Calculated properties

GGA-PBE predicts that Au₂Ca in Imma has an enthalpy of formation of -0.7 eV atom⁻¹.
r²SCAN gives Cs₄P₄Pb₃S₁₅ in P1 an enthalpy of formation of -0.8 eV atom⁻¹.
r²SCAN+rVV10 predicts that InVBr3 in Cmcm has an enthalpy of formation of -1.0 eV atom⁻¹.
r²SCAN predicts that Cu₃FeS₅Sn in Cm has an enthalpy of formation of -0.4 eV atom⁻¹.
r²SCAN+rVV10 predicts that BeCl₃Cs in R3̄c has an enthalpy of formation of -1.9 eV atom⁻¹.
r²SCAN gives B₄LiNi₄Y in C2 an enthalpy of formation of -0.4 eV atom⁻¹.
r²SCAN predicts that As₂CaSc in R3̄m (non-spin-polarized) has an enthalpy of formation of -1.3 eV atom⁻¹.
r²SCAN+U gives Li₂MoO₃ in P1̄ an enthalpy of formation of -2.2 eV atom⁻¹.